TaSb2 (C2/m), wavelength: 633, thickness: 10 | PBE, from the optical spectrum | plasma energy of the free electrons: 1.54 eV
PtInTe (F-43m), wavelength: 633, thickness: 10 | PBEsol, from the optical spectrum | plasma energy of the free electrons: 4.80 eV
tetragonal SnMg2Li (I4/mmm) | r²SCAN, from the optical spectrum | plasma energy of the free electrons: 4.22 eV
CaW2O6 (Pmn21) | r²SCAN, from the optical spectrum | plasma energy of the free electrons: 5.27 eV
tetragonal GaCu3S4 (I-42m) | r²SCAN, from the optical spectrum | plasma energy of the free electrons: 3.59 eV
tetragonal ThBiSe (P4/nmm) | r²SCAN+rVV10, from the optical spectrum | plasma energy of the free electrons: 4.77 eV
cubic IrBaSi (P2_13) | r²SCAN, from the optical spectrum | plasma energy of the free electrons: 2.91 eV
Li2Mg2Ga5Al (P4/mmm), wavelength: 300, thickness: 10 | PBEsol, from the optical spectrum | plasma energy of the free electrons: 8.19 eV
L12 YPt3 (Pm-3m) | r²SCAN, from the optical spectrum | plasma energy of the free electrons: 5.06 eV
hexagonal GaMgLi (P6_3/mmc) | r²SCAN, from the optical spectrum | plasma energy of the free electrons: 6.64 eV
orthorhombic HfAsTe (Immm), wavelength: 633, thickness: 10 | r²SCAN+D4, from the optical spectrum | plasma energy of the free electrons: 1.66 eV
trigonal Ta2BSe2 (P-3m1), wavelength: 633, thickness: 10 | PBE, from the optical spectrum | plasma energy of the free electrons: 3.42 eV